Formula, Symmetry, Theory, Density ρ [g/cm^3], Energy above the convex hull of competing phases [meV per atom], Cohesive energy [eV per atom], DOS(EF) [per eV per atom]
Mn3Ni3SbAs2, "Imm2, #44", DFT (r2SCAN), 7.30, 16, 3.93, 0.29